| Compound | Symmetry | observed | Functional | ΔE_f [eV/atom] |
|---|---|---|---|---|
| K2Mo9Se9 | P6_3/m, No. 176 | - | DFT (r2SCAN) | -0.8 |
| lithium chromium titanate | Imma, No. 74 | - | r2SCAN+U | -2.8 |
| HgGa4Sb4Te | R3m, No. 160 | - | DFT (r2SCAN) | -0.2 |
| Ta4N5 | I4/m | - | r2SCAN+rVV10 | -1.3 |
| NaGaP | C2/m, No. 12 | - | r2SCAN+rVV10 | -0.5 |
| Sr2Y2O5 | Cmcm | - | DFT (r2SCAN) | -3.4 |
| Mg16HfTi7O32 | C2 | - | r2SCANh | -3.2 |
| Sc15In32SbO72 | P3, No. 143 | - | DFT (r2SCAN) | -2.4 |
| CdBeSe2 | Pna21 | - | DFT (r2SCAN) | -0.8 |
| YTa3C4 | R-3m, No. 166 | - | DFT (r2SCAN) | -0.7 |
| Cu2Ga2SeS3 | C2, No. 5 | - | r2SCAN+rVV10 | -0.7 |
| LiScS2 | R-3m, No. 166 | - | hybrid DFT (HSE06) | -2.0 |
| Fe3Co5 | Cmmm, No. 65 | - | DFT (r2SCAN) | -0.2 |
| HfZr2N4 | Pnma | - | hybrid DFT (HSE06) | -1.7 |
| Sc2MgHf | P4/mmm, No. 123 | - | DFT (r2SCAN) | 0.0 |
| GaCr4S8 | F-43m | - | DFT (r2SCAN) | -1.0 |
| YIn23Al8P32 | P-42m, No. 111 | - | r2SCANh | -0.5 |
| KBaAsO4 | Pnma, No. 62 | - | DFT (r2SCAN) | -2.3 |
| NaCu4S4 | P-3m1, No. 164 | - | DFT (r2SCAN) | -0.5 |
| magnesium metaborate | Pbcn, No. 60 | - | DFT (r2SCAN) | -2.7 |
| Ti3P-type Ta3Si | - | formation enthalpy -36.9 kcal/mol (298 K) | r2SCAN+rVV10 | -0.5 |
| SrZrO3 | Cmcm | SrZrO3 (Pnma): formation enthalpy -1767.3 kJ/mol (298 K) | r2SCAN+rVV10 | -3.6 |
| YNi3Sn2 | P-62m, No. 189 | - | DFT (r2SCAN) | -0.4 |
| Ca7Zn24PtO32 | P1, No. 1 | - | B3LYP | -1.9 |